Calculated properties

We ran rev-vdW-DF2 on MoOI₄(ads) → MoOI₃(ads) + I(ads) on Si-terminated Mo₅Si₃(110) and found that its stretched Mo-I bond length in the TS geometry (bond breaking) is 3.38 Å, its transition-state imaginary-mode wavenumber with immobile slab atoms, sign dropped is 50 cm-1, its net charge on the adsorbate at the saddle point (Bader partitioning) is -1.55 e and its ZPE correction to the forward barrier is -0.01 eV.